Simulation summary

PBEsol on HSE06 geometries gives Se(O) in bixbyite indium sesquioxide (charge +1, spin 1/2, about C1 symmetry, nucleus: In with 6 O at 2.11 to 2.27 Å, 4.48 Å from the atom with the most spin) (remark: this charge is never the stable one; rough, as it's sensitive to the k-mesh; the isotropic part lacks core polarization) a ¹¹⁵In isotropic hyperfine constant of 16.6 MHz and an axial hyperfine parameter b for indium-115 (with A∥ = a + 2b) of 7.11 MHz.